Calculated properties

According to MS0, neutral antisite silicon on the tin sublattice (site 5 of 5) in Sn5Ge3Si4 (No. 6) (24-atom host supercell) has a density of states within about 0.4 eV of the Fermi energy of 0.053 states/eV per atom.

According to DFT (PBEsol), the (11-20) surface of Ag6TeO6 (R-3) (5.1 Å film) has a vacuum work function of 5.0 eV.